Compound  Space group  Method  Remark  Energy of mixing from NbMn and NbFe in the Pm-3m structure [meV/atom]
Nb8Mn3Fe5  Pm-3m  BLYP  doubtful: it includes the strain energy of another functional's geometry  10.52